| compound | symmetry | system | functional | result |
|---|---|---|---|---|
| beryllium phosphide (Be3P2) | Ia-3, no. 206 | Al on the Be site, 1 in 24 | r2SCAN meta-GGA | lattice constant a 10.25 Å; mean distance from the doped site to its 4 nearest neighbours 2.326 Å; change in volume per atom 1.756 % |
| HfZr2CN2 | P3m1, no. 156 | Sn on the Zr site (next to 6 N), 1 in 8 | DFT (PBEsol) | lattice constant a 3.262 Å; lattice constant c 7.952 Å; mean distance from the doped site to its 6 nearest neighbours 2.355 Å; change in volume per atom 2.008 % |
| Ir2CoAl | P-3m1, no. 164 | - | DFT (PBE) | lattice constant a 2.761 Å; lattice constant c 8.258 Å |
| Sc2AlN3 | Immm, no. 71 | - | DFT (PBEsol) | lattice constant a 3.058 Å; lattice constant b 4.413 Å; lattice constant c 9.147 Å; density 4.276 g/cm³; mean distance to the nearest neighbour 2.125 Å; mean distance from Al to its 6 nearest neighbours 2.130 Å |